Calculated properties

| crystal | space group | case | method | remark | substitution energy E_sub [eV] |
|---|---|---|---|---|---|
| AuNa2 | I4/mcm, tetragonal | Cd substitutional on Na, 1 out of 16 | DFT-PBE | doubtful: it includes the strain energy of another functional's geometry | 0.1 |
| CuZnO2 | P3m1 | N substituting for O (site 2 of 6), 1 in 18 | SevenNet-l3i5 (machine-learned potential) | - | 3.7 |
| beta-Si3N4 | P63/m | S substituting for N (site 1 of 2), 1 in 24 | DFT-PBE | doubtful: it includes the strain energy of another functional's geometry | 5.4 |
| Ga2In2SSe3 | P3m1, trigonal | As substitutional on S, 1 out of 4 | revPBE+D3 | doubtful: it includes the strain energy of another functional's geometry | 1.2 |
| thortveitite-type magnesium diarsenate | - | Si substitutional on As, 1 out of 6 | DFT-PBE | - | -2.7 |
| GeSi15 | Cm | In substituting for Si (site 3 of 15), 1 in 45 | PET-MAD-S 1.6 (machine-learned potential) | - | 0.8 |
| ordered Hf0.5Ti0.5Se2 | P-3m1, trigonal | Zr substitutional on Ti, 1 out of 4 | PBE+D3(BJ) | - | -0.7 |
| RuCuBaAs2 | I-4m2, tetragonal | Ca substitutional on Ba, 1 out of 5 | DFT-PBE | - | 0.6 |
| In2RbCsTe4 | C2, monoclinic | As substitutional on Te (site 2 of 2), 1 out of 16 | DFT-PBE | doubtful: it includes the strain energy of another functional's geometry | 1.7 |
| pyrite-type gold diantimonide | - | Pt substitutional on Au, 1 out of 8 | DFT-PBE | - | -1.0 |
| beta-bismuth(I) iodide | C2/m, monoclinic | S substitutional on I (site 2 of 2), 1 out of 12 | DFT (LDA) | doubtful: it includes the strain energy of another functional's geometry | 1.0 |
| MnTaSe2Te2 | P-6m2 | Pb substituting for Mn, 1 in 4 | MACE-MPA-0 (machine-learned potential) | not the ground state; doubtful: it includes the strain energy of another functional's geometry | 1.7 |
| Ga3InSe2S2 | P3m1, trigonal | P substitutional on Se (site 1 of 2), 1 out of 8 | PBE+D3(BJ) | - | 1.4 |
| zinc blende aluminum monophosphide | F-43m, cubic | Ge substitutional on P, 1 out of 16 | MACE-MPA-0 (machine-learned potential) | - | 1.8 |
| TaNb3N4 | P-6m2 | C substituting for N (next to 6 Nb), 1 in 16 | vdW-DF-cx | doubtful: it includes the strain energy of another functional's geometry | 2.3 |
| ordered Si0.75Ge0.25C | P-43m, cubic | Li substitutional on Ge, 1 out of 4 | DFT-PBEsol | doubtful: it includes the strain energy of another functional's geometry | 4.4 |
| InZnGaO4 | R3m, rhombohedral | P substitutional on O (next to 1 Ga and 3 In), 1 out of 16 | DFT (LDA) | doubtful: it includes the strain energy of another functional's geometry | 7.1 |
| Sn2AlCuO6 | R3, rhombohedral | Ga substitutional on Al, 1 out of 4 | PET-OMAD-S (machine-learned potential) | - | 2.8 |
| copper gallium ditelluride (CuGaTe2) | R-3m, rhombohedral | Ag substitutional on Cu, 1 out of 7 | SevenNet-l3i5 (machine-learned potential) | - | -0.1 |
| ordered ZnS0.5Se0.5 | P6_3mc, hexagonal | P substitutional on S, 1 out of 8 | PBEsol+D3(BJ) | doubtful: it includes the strain energy of another functional's geometry | 2.6 |
| CdPbSeTe | R3m, rhombohedral | P substitutional on Se, 1 out of 7 | DFT-PBEsol | - | 1.4 |
| In6PAs5 | P3m1, trigonal | C substitutional on As (site 2 of 5), 1 out of 20 | DFT-PBEsol | - | 3.3 |
| AlInPAs | Pmm2, orthorhombic | Hg substitutional on Al, 1 out of 8 | optB88-vdW | doubtful: it includes the strain energy of another functional's geometry | 1.7 |
| GaAl2B3N3P3 | P-62m, hexagonal | Si substitutional on Al, 1 out of 6 | r2SCAN+D3(BJ) | doubtful: it includes the strain energy of another functional's geometry | 0.1 |
| HfTi3CN3 | R3m, rhombohedral | Bi substitutional on Hf, 1 out of 4 | DFT-PBE | doubtful: it includes the strain energy of another functional's geometry | 8.3 |
| CsRbAgSbCl6 | F-43m | As substituting for Sb, 1 in 4 | vdW-DF-C09 | - | 0.5 |
| NiRuSi4 | P4/mmm, tetragonal | Mn substitutional on Ru, 1 out of 4 | MACE-MPA-0 (machine-learned potential) | doubtful: it relaxed to a cell whose proportions differ from the given one's by over 8% | 0.5 |
| beta-Sn3N4 | P63/m | C substituting for N (site 2 of 2), 1 in 16 | RPBE | doubtful: it includes the strain energy of another functional's geometry | 2.2 |
| Co21Mn2B6 | Fm-3m, cubic | Pt substitutional on Co (12-fold site), 1 out of 21 | DFT-PBEsol | - | 0.2 |
| Al3PAs2 | Imm2, orthorhombic | Ge substitutional on As, 1 out of 10 | r2SCAN+SOC | doubtful: it includes the strain energy of another functional's geometry | 2.3 |
| HfZr7N8 | C2/m | Bi substituting for Zr (site 2 of 4), 1 in 14 | DFT-PBE | - | 7.2 |
| ordered Sn0.25Ge0.75C | Pm, monoclinic | Ga substitutional on Ge (site 1 of 3), 1 out of 12 | DFT (r2SCAN) | - | -0.4 |